SevenNet-l3i5 (machine-learned potential) gives La2MgZnN (P4/mmm) (at 1.5 GPa) a lowest zone-centre optic mode frequency (negative when imaginary) of 21.18 cm⁻¹.